Calculated properties

We ran r2SCAN + a Boltzmann size-effect model on Cu2Lu [Imma] (no grain boundaries, completely diffuse surface scattering, orientation average) (remark: not checked against measurements; its bulk resistivity comes from a calculation that missed its lab check) and found that its line resistivity at 295 K (5 nm CD, aspect ratio 1) is 47.2 μΩ cm, its line resistivity at 295 K (10 nm CD, aspect ratio 1) is 33.4 μΩ cm, its line resistivity at 295 K (20 nm CD, aspect ratio 1) is 26.5 μΩ cm and its line resistivity at 295 K (50 nm CD, aspect ratio 1) is 22.5 μΩ cm.